Computed values

- rhombohedral In₃Al₄P₇ (#160), cell parameters taken from In₃Al₄As₇: HSE06 lowest zone-center optical phonon frequency (negative if imaginary) 40.61 cm-1
- monoclinic Ti₂MoC (#12), cell parameters taken from Ti₂NbC: MACE-MPA-0 (machine-learned potential) lowest zone-center optical phonon frequency (negative if imaginary) 89.61 cm-1
- orthorhombic indium monosulfide (#58): r2SCAN lowest zone-center optical phonon frequency (negative if imaginary) 41.26 cm-1, direction-averaged optical dielectric constant 7.840, static refractive index n(0) averaged over directions 2.800
- rhombohedral Al₇P₂As₃Sb₂ (#160), +1.5% isotropic strain within the (101̄0) plane: PET-MAD-S 1.6 (machine-learned potential) lowest zone-center optical phonon frequency (negative if imaginary) 36.60 cm-1
- CaTiN2 (I-42d), on the lattice of CaSnN2: r2SCAN lowest zone-center optical phonon frequency (negative if imaginary) 74.21 cm-1, direction-averaged optical dielectric constant 6.421, static refractive index n(0) averaged over directions 2.534
- alpha-PbO2-type stannic oxide, shear strain of +1.8% between the [010] and [100] directions: r2SCAN lowest zone-center optical phonon frequency (negative if imaginary) 144.1 cm-1, direction-averaged optical dielectric constant 4.211, static refractive index n(0) averaged over directions 2.052 [experimental value: unstrained SnO2 (rutile, P42/mnm): electronic permittivity 3.92 (low temperature); unstrained SnO2 (tetragonal, P42/mnm): refractive index 1.997 (293 K)]
- CaMg2H6 (P4/mmm), +0.8% biaxial strain in the (110) plane: r2SCAN+D3(BJ)-ATM lowest zone-center optical phonon frequency (negative if imaginary) 150.4 cm-1, direction-averaged optical dielectric constant 3.533, static refractive index n(0) averaged over directions 1.880
- rhombohedral ZnGa₄P₄S (#160), +1.5% (112̄0) biaxial strain, out-of-plane dimension fixed: r2SCAN lowest zone-center optical phonon frequency (negative if imaginary) 57.68 cm-1, direction-averaged optical dielectric constant 8.664, static refractive index n(0) averaged over directions 2.943
- orthorhombic MgGeZn₂O₄ (#25): rVV10 lowest zone-center optical phonon frequency (negative if imaginary) 86.24 cm-1
- orthorhombic silicon diselenide (#72): r2SCAN+D3(BJ) (remark: doubtful: it relaxed to a cell whose proportions differ from the given one's by over 8%) lowest zone-center optical phonon frequency (negative if imaginary) 51.75 cm-1
- tetragonal SrAgO₂ (#123): PBEsol lowest zone-center optical phonon frequency (negative if imaginary) 91.81 cm-1
- rhombohedral ordered AlAs₀.₄Sb₀.₆ (#166): MACE-MPA-0 (machine-learned potential) lowest zone-center optical phonon frequency (negative if imaginary) 47.06 cm-1
- KBrCl2 (P63/mmc), on the lattice of RbBrCl2: PBEsol+D4 lowest zone-center optical phonon frequency (negative if imaginary) 11.18 cm-1, direction-averaged optical dielectric constant 2.501, static refractive index n(0) averaged over directions 1.581, optical birefringence (extraordinary minus ordinary) 0.534
- rhombohedral NiAuAg₂ (#160): HSE06 lowest zone-center optical phonon frequency (negative if imaginary) 38.22 cm-1
- orthorhombic ordered In₀.₂₅Al₀.₇₅P₀.₅Sb₀.₂₅As₀.₂₅ (#38): PBEsol lowest zone-center optical phonon frequency (negative if imaginary) 21.23 cm-1
- orthorhombic RuPtO₄ (#65), +1.2% isotropic strain within the (001) plane: HISS (remark: doubtful: the run may have ended in a false, metastable or unconverged electronic or spin state) lowest zone-center optical phonon frequency (negative if imaginary) -940.7 cm-1